DFT results

Crystal; Space group; Case; Theory; Remark; Work function [eV]
ordered Ta0.25Nb0.75Se2; -; freestanding sheet; rSCAN; -; 5.70
TaVNbWO8; Imm2; (010) surface, 10.2 Å film; DFT (r2SCAN); doubtful: the cell isn't fully relaxed; 3.89